- CrVNb4C2N4 [Cm], (100) biaxial strain, ε = +3%: r²SCAN maximum first-shell bond length around chromium 2.220 Å, out-of-plane strain ε⊥ for the (100) orientation -1.755 %